Computed values

Calculations on ThSi2-type YSi2 (I41/amd) with isotropic Eliashberg theory in PBEsol yield a superconducting critical temperature T_c from the isotropic Eliashberg equations of 4.7 K.

With isotropic Eliashberg theory in PBEsol, we obtain for PdAcH3 (Pm-3m) a superconducting critical temperature T_c from the isotropic Eliashberg equations of 0.0 K.

With isotropic Eliashberg theory in PBEsol, we obtain for Zr6CuBi2 (P-62m) a superconducting critical temperature T_c from the isotropic Eliashberg equations of 0.1 K.

Calculations on Sc3Al3Ge2Si (P-62m) with isotropic Eliashberg theory in PBEsol yield a superconducting critical temperature T_c from the isotropic Eliashberg equations of 0.2 K.